First-principles data

r2SCAN+U gives Tm2Mo2O7 (P1) a ρ_calc of 7.94 g cm⁻³ and a ΔE vs. competing phases of 54 meV per atom. r²SCAN gives monoclinic AuCuSe3S (P21/m, #11) a ρ_calc of 6.75 g cm⁻³, a ΔE vs. competing phases of 28 meV per atom and an E_coh per atom of 3.09 eV per atom. r²SCAN predicts that rhombohedral YGe2Si6O (R-3m, #166) has a ρ_calc of 3.54 g cm⁻³, a ΔE vs. competing phases of 0 meV per atom and an E_coh per atom of 4.99 eV per atom. rev-vdW-DF2 gives orthorhombic HfSe5 (Cmcm, #63) a ρ_calc of 6.12 g cm⁻³, a ΔE vs. competing phases of 15 meV per atom and a D(EF) of 0.00 per eV per atom.